When ErSi2 (I41/amd) is calculated with PET-OMat-S (machine-learned potential) (remark: doubtful: it relaxed to a cell whose proportions differ from the given one's by over 8%), the volume is 18.9 Å³ per atom.
When Cu5Ag (P4/mmm) (uniaxial [110] strain of -1.5%) is calculated with r2SCAN, the theoretical band gap is 0.00 eV.
When Hg3MgSe2Te2 (Cmm2) is calculated with PBEsol, the volume is 31.0 Å³ per atom.
We ran PBEsol on Ca2LiNSe (P4/mmm) (remark: doubtful) and found that its static dielectric constant is 22.2.
When Pd3Ni3Ti2 (C222) is calculated with HISS, the volume is 13.1 Å³ per atom.
We ran r2SCAN on WTa5Ti2 (C2) and found that its density of states within about 0.4 eV of the Fermi level is 1.238 states/eV per atom, its shear modulus (Hill average) is 62.85 GPa, its Young's modulus (Hill average) is 169.5 GPa, its highest zone-centre vibration of the computed cell is 236.1 cm⁻¹, its energy of mixing from TiW3 and TiTa3 in the Immm structure is -16.67 meV/atom and its Poisson's ratio (Hill average) is 0.348.
When Al4GaN2As3 (I-4m2) is calculated with PET-OMat-S (machine-learned potential), the volume is 17.3 Å³ per atom.
We ran PET-OMAD-S (machine-learned potential) on Al2AgTi (P4/mmm) and found that its shear modulus (Hill average) is 52.04 GPa, its Young's modulus (Hill average) is 134.1 GPa, its elastic constant C11 is 183.7 GPa, its elastic constant C12 is 48.61 GPa, its elastic constant C13 is 88.88 GPa and its elastic constant C33 is 132.7 GPa.
When AlRu2Hf (R-3m) is calculated with MS2, the density of states within about 0.4 eV of the Fermi level is 0.789 states/eV per atom.
When PbRhTiLi (F-43m) (P = 2.5 GPa) is calculated with PBEsol, the lowest optical phonon at the zone centre (negative if imaginary) is 170.6 cm⁻¹, the mean electronic relative permittivity is 22.41, the long-wavelength refractive index (mean over directions) is 4.734 and the birefringence (extraordinary less ordinary index) is 0.000.
When ZrSn2Te6 (C2/m) is calculated with rVV10 (remark: without LO-TO splitting), the highest zone-center phonon is 186 cm⁻¹.
We ran PBEsol on PdKCsCl4 (Pmmm) ((001) biaxial strain, ε = +3%) and found that its energy relative to the unstrained cell is 4.273 meV/atom and its mean in-plane stress, positive in tension is 0.666 GPa.
We ran PBEsol on CuBa2S3 (Immm) and found that its volume is 25.7 Å³ per atom.
We ran r2SCAN on ScLiK2I6 (I4/m) and found that its volume is 38.4 Å³ per atom.
When Be2Ge2P3Bi (C2) is calculated with r2SCAN, the hole mass (harmonic mean over directions) is 0.196 m_e.
We ran LDA (VWN) on Ni3Zn (Pm-3m) (on the lattice of Ni3Al) and found that its density of states within about 0.2 eV of the Fermi level is 1.202 states/eV per atom, its mean Fermi velocity is 2.229 10⁵ m/s, its spin polarisation near the Fermi level is -29.27 % and its largest spin moment on one atom is 0.380 μB.
We ran rMS-RPBEl on Si5CGe4 (I-4m2) (at 6 GPa) and found that its volume is 17.9 Å³ per atom.
When GaCuLu (P63/mmc) is calculated with HSE12s+SOC, the density of states within about 0.2 eV of the Fermi level is 0.400 states/eV per atom.
We ran SevenNet-0 (machine-learned potential) on TiSiC2 (Pmc21) and found that its volume is 11.6 Å³ per atom.
We ran optPBE-vdW on PoTe3Cl4 (Cm) (remark: doubtful) and found that its hole mass (harmonic mean over directions) is 1.635 m_e.
We ran LDA on CdK2Br4 (C2/m) (remark: doubtful: it relaxed to a cell whose proportions differ from the given one's by over 8%) and found that its formation energy is -1.68 eV per atom.
We ran PET-OMat-S (machine-learned potential) on Ga2AsPSe6Te2 (P1) and found that its formation energy is -0.19 eV per atom.
We ran r2SCAN on AlGa2PAs2 (P3m1) and found that its hole mass (harmonic mean over directions) is 0.182 m_e.
We ran HSE06 on NaLaIn2Cl6 (R3) and found that its lowest optical phonon at the zone centre (negative if imaginary) is 32.85 cm⁻¹.